[ωB97M-V/SMD//B3LYP-D4] rupture of the Si–N linkage of the Si(NH₂)₂-NH moiety in a ring-shaped silicon nitride model cluster, Si(NH₂)₂NH(SiH₂NH), by the OH⁻ ion in water, 1 M etchant, 3 more waters treated explicitly, associative channel (remark: this method missed its lab check; the change with temperature is unreliable; ωB97M-V's Si-N barriers are far below those from measured etch rates): Gibbs energy of activation at 80 °C taken as the largest increase from the reactants or any preceding minimum = 66.3 kJ mol⁻¹, log10 of the Eyring rate constant per bond (s⁻¹) at 80 °C and 1 M etchant = 3.1